Simulation summary

reaction Rh(MeCp)(chd)* + O* → Rh(cyclo[C(CH2)CHCHCHCH])(chd)* + OH* on Rh(111) precovered with 7.6 O per nm², 1.57 nm² cell, chd: 1,3-cyclohexadiene by harmonic transition-state theory on rev-vdW-DF2 (remark: this method missed its lab check on clean surfaces' barriers; includes a transfer of charge that depends on the cell, and is probably overstated; the layer has a lower arrangement that the search missed; the layer rearranges into a higher form than its reference, and a lower one may exist; the search may have missed a lower arrangement of the layer; may be too fast, as any rise to the separated fragments isn't counted) => log10 of the forward rate coefficient in s⁻¹ per surface site at 200 °C, for unit coverages of the reactants 1.9, log10 of the forward rate coefficient in s⁻¹ per surface site at 300 °C, for unit coverages of the reactants 3.7, log10 of the forward rate coefficient in s⁻¹ per surface site at 400 °C, for unit coverages of the reactants 5.0
reaction Ru(EtCp)(dmpd)* → Ru(dmpd)* + (EtCp)* on Ru(0001) precovered with 7.5 NH per nm², 1.59 nm² cell, dmpd: 2,4-dimethylpentadienyl by harmonic transition-state theory on r²SCAN+rVV10//rev-vdW-DF2 (remark: the same calculation in rev-vdW-DF2 missed its lab check on clean surfaces' barriers; the layer has a lower arrangement that the search missed; DFT didn't follow the whole path; may be too fast, as any rise to the separated fragments isn't counted) => lg(k_fwd/s⁻¹) at 200 °C -4.1, lg(k_fwd/s⁻¹) at 300 °C -0.9, lg(k_fwd/s⁻¹) at 400 °C 1.4, log10(reaction probability per collision from the gas) at 300 °C, site blocking by the layer ignored -9.2
reaction Mo(CH2CHCH2)Cp(CO)2* → MoCp(CO)2* + CH2CHCH2* on Mo(110) precovered with 9.1 CO per nm², 1.75 nm² surface supercell by harmonic transition-state theory on rev-vdW-DF2 (remark: this method missed its lab check on clean surfaces' barriers; the barrier may be far too high, as the path may not begin at the reactant's lowest pose; may be too fast, as any rise to the separated fragments isn't counted) => lg(k_fwd/s⁻¹) at 200 °C 1.6, lg(k_fwd/s⁻¹) at 300 °C 3.7, lg(k_fwd/s⁻¹) at 400 °C 5.2
reaction Ir(MeCp)(cod)* + O* → Ir(cyclo[CCH2CH2CHCHCH2CH2CH])(MeCp)* + OH* on Ir(100), cod: 1,5-cyclooctadiene by harmonic transition-state theory on RPBE//rev-vdW-DF2 (remark: a lower path, on which other bonds change too, may exist) => log10 of the forward rate coefficient in s⁻¹ per surface site at 200 °C, for unit coverages of the reactants 4.1, log10 of the forward rate coefficient in s⁻¹ per surface site at 300 °C, for unit coverages of the reactants 5.6, log10 of the forward rate coefficient in s⁻¹ per surface site at 400 °C, for unit coverages of the reactants 6.7